Within r²SCAN, MgLa₂Zn₃Al₄ in P4̄m2 is found to have a V/N of 20.8 Å³ per atom.
Within r²SCAN, CsRbLi₂TiSe₄ in P2 is found to have a V/N of 29.9 Å³ per atom.
B3 beryllium sulphide was studied in r²SCAN, where its energy relative to wurtzite equals -7.66 meV atom⁻¹.
Within SevenNet-l3i5 (machine-learned potential), TaZnAl2 in I4/mmm is found to have a lowest ω_opt(Γ) (< 0 if imaginary) of 100.7 1/cm.
In₃AlP₂Sb₂ in Pmm2 was studied in HSE, where its theoretical energy gap equals 0.73 eV.
Within HSEsol, Mg₂ZnC₃N₆ in C2/m (under an applied pressure of 8 GPa) is found to have a V/N of 9.7 Å³ per atom.
As measured, Ta2O5 (phase not stated) has a density of 8.2 g/cm³ (printed as specific gravity). Within HSE, Ta2O5 in Cmmm (started as P2/m) is found to have a density of 7.634 g/cc, an average distance from each atom to its closest neighbor of 1.931 Å, an a of 3.836 Å, a lattice parameter b of 13.02 Å, a cell length c of 3.849 Å and a smallest separation between any tantalum atom and another atom of 1.897 Å.
Within PET-OMat-S (machine-learned potential), Ga₂Al₃As₄N in R3m is found to have a V/N of 20.8 Å³ per atom.
Ca3Mg3Zn2 in P-62m was studied in HSE (remark: doubtful: it includes the strain energy of another functional's geometry), where its heat of formation equals -0.10 eV/atom.
Within GGA-PBEsol, Cu3In2Te2 in R-3m is found to have a lowest ω_opt(Γ) (< 0 if imaginary) of -32.26 1/cm.
Within r²SCAN, Ca₂YS₃ in P3̄m1 (ε_[0001] = +1.5%, uniaxial) is found to have a V/N of 22.4 Å³ per atom.
Al2In2NPAs2 in Amm2 was studied in HSE (remark: doubtful: it includes the strain energy of another functional's geometry), where its mixing enthalpy with respect to Amm2 Al₄NPAs₂ and Amm2 In₄NPAs₂ equals -12.35 meV atom⁻¹.